PBEsol predicts that SiGeN2O [P1, no. 1] (under biaxial strain of +1.5% in the (001) plane, other dimensions fixed) (remark: without LO-TO splitting) has a top optical phonon of 919 cm⁻¹.
HSE06 predicts that Zn3MgNa2K2P4 [Fmm2, no. 42] (+3% axial strain along [100] at fixed cross-section) (remark: without LO-TO splitting) has a top optical phonon of 337 cm⁻¹.
r2SCAN+D3(BJ) gives Zr2SSe2Te [Cm, no. 8] (-1.5% axial strain along [010] at fixed cross-section) (remark: without LO-TO splitting) a top optical phonon of 305 cm⁻¹.
r2SCAN gives In4P2AsSb [I-42m, no. 121] (remark: without LO-TO splitting) a top optical phonon of 303 cm⁻¹.